r2SCAN+rVV10 gives cubic Ti3AuO (Pm-3m, no. 221) a density of 8.57 g/cm³, an energy above competing phases of -41 meV/atom, a cohesive energy of 5.73 eV/atom and a states at Fermi level of 0.65 per eV per atom. DFT-r2SCAN predicts that Sr2Cu2Ga (Immm) has a density of 5.11 g/cm³, an energy above competing phases of 44 meV/atom, a cohesive energy of 3.04 eV/atom and a states at Fermi level of 0.57 per eV per atom. r2SCAN+D4 predicts that monoclinic yttrium oxide hydroxide (P2_1/m, no. 11) has a density of 4.62 g/cm³ and an energy above competing phases of -26 meV/atom. DFT-r2SCAN gives trigonal TiVSiC (P-3m1, no. 164) a density of 4.80 g/cm³, an energy above competing phases of 67 meV/atom, a cohesive energy of 6.13 eV/atom and a states at Fermi level of 0.38 per eV per atom. DFT-r2SCAN gives TiO2(B) (C2/m) a density of 3.72 g/cm³ and a cohesive energy of 6.78 eV/atom. Experiment gives TiO2 (C2/m) a density of 3.73 g/cm³ (TiO2(B), monoclinic). Experiment gives TiO2 (phase not stated) a cohesive energy of 1913 kJ/mol (standard enthalpy of atomisation at 298 K). DFT-r2SCAN predicts that Pd2SnPo (P-6m2) has a density of 10.22 g/cm³, an energy above competing phases of 45 meV/atom, a cohesive energy of 3.78 eV/atom and a states at Fermi level of 0.36 per eV per atom. DFT-r2SCAN predicts that cubic K2NbSbO6 (Fm-3m, no. 225) has a density of 5.13 g/cm³, an energy above competing phases of 12 meV/atom and a cohesive energy of 5.04 eV/atom. DFT-r2SCAN gives orthorhombic Cu2SiSe3 (Cmc2_1, no. 36) (NSP calculation) a density of 5.24 g/cm³ and a cohesive energy of 3.69 eV/atom. In experiments on Cu2SiSe3 (β, monoclinic, Cc), the density is 5.15 g/cm³. r2SCAN+rVV10 predicts that orthorhombic sodium phosphorodithioate (Pca2_1, no. 29) has a density of 2.32 g/cm³ and a cohesive energy of 4.10 eV/atom. DFT-r2SCAN predicts that rhombohedral Sr2HgUO6 (R-3m, no. 166) has a density of 7.16 g/cm³, an energy above competing phases of -1 meV/atom and a cohesive energy of 5.47 eV/atom. rev-vdW-DF2 predicts that γ-palladous chloride has a density of 4.43 g/cm³. Experimentally, PdCl2 (rhombic, Pnnm) has a density of 4 g/cm³. DFT-r2SCAN gives rhombohedral K3LiFeH6 (R-3m, no. 166) a density of 1.81 g/cm³, an energy above competing phases of 75 meV/atom and a cohesive energy of 2.29 eV/atom. DFT-r2SCAN gives SrPd2 (P63/mmc) a density of 8.19 g/cm³, an energy above competing phases of 32 meV/atom, a cohesive energy of 3.96 eV/atom and a states at Fermi level of 0.22 per eV per atom. Experimentally, SrPd2 (Cu2Mg type (C15), Fd-3m) has a density of 8.474 g/cm³. DFT-r2SCAN gives K2CdF4 (I4/mmm) a density of 3.49 g/cm³, an energy above competing phases of 22 meV/atom and a cohesive energy of 3.65 eV/atom. DFT-r2SCAN predicts that orthorhombic EuCoO3 (Imma, no. 74) has a density of 8.18 g/cm³ and a cohesive energy of 5.32 eV/atom. r2SCAN+rVV10 predicts that tetragonal LiMg2AlTe4 (I-4, no. 82) has a density of 3.92 g/cm³, an energy above competing phases of 9 meV/atom and a cohesive energy of 3.30 eV/atom. DFT-PBEsol predicts that ScGe2 (Cmcm) has a density of 5.92 g/cm³ and a states at Fermi level of 0.37 per eV per atom. DFT-r2SCAN gives orthorhombic MgAuAl (Pnma, no. 62) a density of 7.64 g/cm³, an energy above competing phases of -25 meV/atom, a cohesive energy of 3.43 eV/atom and a states at Fermi level of 0.32 per eV per atom. DFT-r2SCAN predicts that tetragonal CaTiN2 (P4/nmm, no. 129) has a density of 3.58 g/cm³, an energy above competing phases of -92 meV/atom and a cohesive energy of 5.73 eV/atom. r2SCAN+rVV10 predicts that Rh2PtBe4 (I4/mmm) has a density of 10.03 g/cm³, an energy above competing phases of 30 meV/atom, a cohesive energy of 5.43 eV/atom and a states at Fermi level of 0.19 per eV per atom. r2SCAN+rVV10 gives rhombohedral LiMg2O2 (R-3m, no. 166) a density of 2.55 g/cm³, an energy above competing phases of 130 meV/atom, a cohesive energy of 4.49 eV/atom and a states at Fermi level of 0.07 per eV per atom. DFT-PBEsol predicts that NaPbF3 (P6322) has a density of 5.71 g/cm³. DFT-r2SCAN predicts that orthorhombic Sn3Sb2Te3 (Amm2, no. 38) has a density of 6.35 g/cm³ and a cohesive energy of 2.87 eV/atom. DFT-r2SCAN gives orthorhombic LaIrH3 (Cmcm, no. 63) (NSP calculation) a density of 9.45 g/cm³, a cohesive energy of 4.27 eV/atom and a states at Fermi level of 0.083 per eV per atom. DFT-r2SCAN predicts that tetragonal CaFeN (P4_2/mmc, no. 131) has a density of 3.89 g/cm³, a cohesive energy of 4.55 eV/atom and a states at Fermi level of 0.006 per eV per atom. DFT-r2SCAN predicts that CuPSe (Cc) has a density of 5.00 g/cm³ and a cohesive energy of 3.44 eV/atom. DFT-r2SCAN gives cubic Ba2CuH6 (Fm-3m, no. 225) a density of 4.65 g/cm³, an energy above competing phases of 72 meV/atom, a cohesive energy of 2.82 eV/atom and a states at Fermi level of 0.24 per eV per atom. DFT-r2SCAN predicts that monoclinic lanthanum sulfobromide (P2_1/c, no. 14) has a density of 4.61 g/cm³, an energy above competing phases of -15 meV/atom and a cohesive energy of 5.19 eV/atom. As measured, LaSBr (CeSI type, orthorhombic, Pbca) has a density of 4.72 g/cm³ (X-ray density). DFT-r2SCAN gives rhombohedral SrBi7Te2 (R-3m, no. 166) a density of 8.50 g/cm³, an energy above competing phases of 144 meV/atom, a cohesive energy of 2.54 eV/atom and a states at Fermi level of 0.60 per eV per atom. DFT-PBE predicts that orthorhombic ordered LaIn0.25Al0.75 (Amm2, no. 38) has a density of 5.66 g/cm³, an energy above competing phases of 23 meV/atom, a cohesive energy of 4.11 eV/atom and a states at Fermi level of 0.45 per eV per atom. DFT-r2SCAN predicts that Sc3O3(OH)2F (Pmn21) has a density of 3.45 g/cm³ and a cohesive energy of 6.02 eV/atom. DFT-r2SCAN gives Li2YInO4 (I-4m2) a density of 5.00 g/cm³, an energy above competing phases of 37 meV/atom and a cohesive energy of 5.15 eV/atom.